DFT results

| formula | space group | system | method | remark | result |
|---|---|---|---|---|---|
| fcc lanthanum | Fm-3m | r2SCAN-relaxed structure | r2SCAN + Boltzmann transport with a constant mean free path | this method missed its lab check; the structure isn't fully relaxed; the lattice has imaginary phonons at 295 K in one or more functionals | Hall carrier concentration n_H at 295 K (from the magnitude of the mean R_H) 52.3 ×10²² cm⁻³; Hall-effect mobility at 295 K per nm of carrier mean free path 0.147 cm2/V·s |
| HfO2:Ca (3.12 cat%) in the monoclinic P21/c phase with compensating V_O on 1.56% of sites | - | epitaxial constraint: polar phase (111), biaxial strain 0%, orientation of lowest energy for this phase, 1 SQS, Hf31CaO63 | r2SCAN+rVV10 | the monoclinic phase is strongly distorted | unit-cell volume per cation site 34.99 Å^3; half the trace of the in-plane stress tensor (tensile positive) 2.4 GPa |
| bare ruthenium(0001) | - | reaction FC6H4NH2 → C6H5FN* + H* (by N-H scission), 1.01 nm² supercell | optB88-vdW//r2SCAN+rVV10 | not checked against measurements | ΔE_r for forming the adsorbed products from the non-interacting reactants, with the surface annealed -2.55 eV |
| wurtzite-structure GaN containing 8.33 at.% magnesium and 8.33 at.% silicon relative to total cations | - | (0001) film, 0% epitaxial strain, one Ga40Mg4Si4N48 SQS supercell | GGA-PBEsol | not checked against measurements | electromechanical coupling coefficient k_t² 1.7 % |
| a-InGaZnO4 (cooling rate 3 K/ps) | - | O atom (bonded to 3 In; 3.09 Å from the defect) at an O vacancy holding one H (charge +1; as H on metal; the missing O was bonded to 1 In and 2 Ga; nearest metals Ga at 1.5 Å, Ga at 2.0 Å, In at 2.5 Å, In at 3.2 Å and Ga at 3.6 Å) | r²SCAN | not checked against measurements; a learned potential made the glass; includes a lasting rearrangement of the glass; without the cell's charged background, about 0.2 eV higher per unit of positive charge; with the core hole its sign may differ | initial-state chemical shift of the O 1s binding energy from its mean in the defect-free film -0.55 eV; defect-induced initial-state shift in the O 1s binding energy of the same atom 0.15 eV |
| Ga2O3 with an amorphous structure | - | O atom (bonded to 4 Ga; 3.09 Å from the defect) at an O vacancy holding one H (charge -1; as H on metal; the missing O was bonded to 3 Ga; nearest metals Ga at 1.7 Å, Ga at 1.8 Å, Ga at 2.5 Å, Ga at 3.0 Å and Ga at 3.7 Å) | LAK on r2SCAN geometries | such values missed their lab check; a learned potential made the glass; metals trap two of the electrons, and in HSE06 such forms are almost never as stable as charge +1 | oxygen-17 quadrupolar coupling C_Q -3.07 MHz |
| the gas-phase dissociation MoBr(CO)4 → Mo(CO)4 + Br | - | - | ωB97M-V//ωB97X-D3(BJ) | not checked against measurements | BDE at 0 K 2.64 eV |
| amorphous oxide with a metal composition of In:Ga:Zn = 3:1:2 | - | 12 Ga atoms, no defects, quench #1 | r²SCAN | not checked against measurements; a learned potential made the glass | initial-state σ(ΔE_B) of Ga 1s across atoms 0.24 eV; most negative deviation of the initial-state gallium 1s binding energy from its mean -0.44 eV; maximum ΔE_B(Ga 1s) (initial-state, relative to the atoms' mean) 0.36 eV |
| Se-site Ni in free-standing 2H-MoSe2 single layer | - | - | rev-vdW-DF2 | such values missed their lab check | (0/1−) acceptor level above the valence band 1.45 eV; (0/1−) acceptor level below the conduction band 0.04 eV; ε(0/-1) − E_vac -4.08 eV; (1−/2−) double acceptor level above the valence band 2.28 eV; (1−/2−) double acceptor level below the conduction band -0.79 eV; ε(-1/-2) − E_vac -3.25 eV |
| zinc-blende gallium phosphide | - | nitrogen dopant on a phosphorus site, lowest formation energy configuration for each q | DD-r2SCAN | not checked against measurements | one third of the trace of the isotropic elastic dipole tensor, Tr(P)/3, in the 0 charge state (positive if the defect expands the lattice) -12.4 eV |
| 180° DW on (110) in tetragonal BaTiO3 | - | -2.5% epitaxial strain, polar axis along the film normal | HSE06 on r2SCAN+rVV10 geometries | not checked against measurements | calculated band gap (of a single domain, on the supercell's k-mesh) 3.46 eV; calculated band gap (with the walls, on the supercell's k-mesh) 3.44 eV; ΔE_v (relative to single domain) 0.00 eV; CBO relative to a single domain -0.02 eV |
| germanium-I | - | tantalum interstitial | r2SCAN with HSE06 band edges | a lower state may be missing; a charge may not be stable; this method missed its lab check | max. stable charge state q 2 e |